Calculated properties

intermetallic Sc2Pd5Au5 in C2/m, No. 12, point defect V_Pd[0] (next to 5 Au, 4 Pd and 3 Sc), pure-element reservoirs, 36-atom supercell; GGA-PBEsol; formation enthalpy: 1.59 eV
HfNbCN in P3m1, No. 156, (11-20)-oriented surface, thickness t = 7.8 Å; r2SCAN+SOC; calculated bandgap: 0.00 eV